Simulation summary

crystal & symmetry & system & functional & remark & result \\
\hline
Cs3IrH6 & Fm-3m, #225 & - & SevenNet-l3i5+D3(BJ) (machine-learned potential) & - & longitudinal acoustic velocity (polycrystalline average) 2.734 km/s; transverse sound velocity v_t of the polycrystalline aggregate 1.140 km/s; θ_D from the mean sound velocity 146.1 K \\
BiSb3O2S4 & Cm, #8 & - & WC & doubtful & hole effective mass (harmonic mean over directions) 0.768 mₑ \\
rutile IrO2 & - & point defect Re_Ir, site fraction 1/8 & rMS-RPBEl & - & substitution energy -1.6 eV \\
Mn5Ga6 & Immm, #71 & (001)-oriented surface, 5.9-Å-thick slab & MACE-MPA-0 (machine-learned potential) & - & surface energy 1.1 J m⁻² \\
α-GeTe & R3m & Fe substituting for Ge, 12.5% Fe & hybrid DFT (HSE06) & - & theoretical gap between the highest occupied and lowest unoccupied levels 0.387 eV; net spin magnetisation per cell 4 μB; largest local spin magnetic moment μ_spin 3.529 μB \\
MnWO4 & P-1, #2 & neutral point defect Mn_W, calculated in a cell of 36 atoms & PBEsol+DMFT & - & largest long-lived d-shell local moment in the paramagnetic state 4.823 μB; highest instantaneous on-site magnetic moment of the d electrons 4.841 μB \\
La3IrNi2Zn3 & P-62m, #189 & (10-10)-oriented surface, 18.5-Å-thick slab & vdW-DF-cx & - & DOS near E_F (about ±0.2 eV) 0.681 states/eV per atom \\
Ga3BN3P & P3m1 & neutral B-on-P antisite, 32-atom cell & DFT (r2SCAN) & - & average outward movement of the atoms coordinating the defect site -0.054 Å; maximum atomic displacement in the host lattice 0.201 Å \\
HfPdCu & I4mm, #107 & (110)-oriented surface, 14.3-Å-thick slab & DFT (r2SCAN) & - & surface energy 1.7 J m⁻² \\
φ-AgIn2 & I4/mcm, #140 & point defect Co_In, site fraction 1/16 & DFT (r2SCAN) & - & DOS near E_F (about ±0.4 eV) 0.450 states/eV per atom \\
Co4ZnGa3 & R-3m, #166 & (11-20)-oriented surface, 6.0-Å-thick slab & hybrid DFT (HSE06) & doubtful: the cells may be in different spin or electronic states, so their differences needn't come from the stated change & E_vac − E_F 4.3 eV \\
Ba3ScNb2O9 & P-3m1, #164 & point defect Cs_Ba (site 2 of 2), site fraction 1/6 & DFT (PBEsol) & - & DOS near E_F (about ±0.4 eV) 0.163 states/eV per atom \\
Sc6Zn2CS & C2/m, #12 & - & hybrid DFT (HSE06) & - & transverse sound velocity v_t of the polycrystalline aggregate 3.542 km/s; θ_D from the mean sound velocity 437.1 K \\
HfNbCoSi2 & C2/m, #12 & (010)-oriented surface, 3.8-Å-thick slab & DFT (PBEsol) & - & DOS near E_F (about ±0.2 eV) 0.969 states/eV per atom \\
ScZr4Se8 & R-3m, #166 & - & HISS & - & DOS near E_F (about ±0.4 eV) 0.319 states/eV per atom \\
NbVAs2Te2 & C2/c, #15 & - & DFT (r2SCAN) & - & average distance from Nb to its 9 nearest neighbors 2.822 Å; average distance from V to its 9 nearest neighbors 2.818 Å \\